Calculated properties

Crystal & System & Theory & Remark & Activation energy [eV] & Reverse barrier from the adsorbed products [eV] \\
\hline
amorphous SiO2 with 4.1 OH per nm² & reaction O-H* + O-PCl2* → (O)2PCl* + HCl (later ligand exchange; following O-H* + PCl3 → O-PCl2* + HCl; the grafted P is bonded to one O of the surface), 1.45 nm² cell & RPBE//r2SCAN+rVV10 & r2SCAN+rVV10 missed its lab check on barriers; one patch of a glass that a learned potential made & 0.96 & 1.14 \\